Simulation summary

[r2SCAN+SOC] orthorhombic Cd3 S2 Se2 Sn1 (Cmmm): density of states within about 0.2 eV of the Fermi level = 0.118 states/eV per atom
[DFT-PBEsol] tetragonal MgAl2Se4 (magnesium aluminum selenide) (I-42m), (001) biaxial strain, ε = +3%: energy relative to the unstrained cell = 10.16 meV/atom, mean in-plane stress, positive in tension = 2.106 GPa
[hybrid DFT (HSE06)] orthorhombic Ag1 Bi1 Br2 S1 (Cmcm), at the lattice parameters of AgBiSCl2: calculated band gap = 1.45 eV
[hybrid DFT (HSE06)] CaCdF4 (I41/amd): calculated smallest direct gap = 6.577 eV
[DFT (LDA)] orthorhombic Hg1 S1 Te1 Zn1 (I2_12_12_1): volume = 25.6 Å³ per atom
[HSE06+D3] monoclinic LiYBr4 (lithium yttrium bromide) (C2/m): density = 3.777 g/cm³, mean distance to the nearest neighbour = 2.767 Å, lattice constant a = 14.74 Å, lattice constant b = 4.069 Å, lattice constant c = 6.923 Å, β of the conventional cell = 118.4 °
[r2SCAN+D3(BJ)-ATM] rhombohedral As1 La1 O3 (R3m) (remark: doubtful): hole mass (harmonic mean over directions) = 4.584 m_e
[DFT (r2SCAN)] rhombohedral Co3Ag3O4 (cobalt silver oxide) (R-3m) (remark: not the ground state): lowest optical phonon at the zone centre (negative if imaginary) = 18.19 cm⁻¹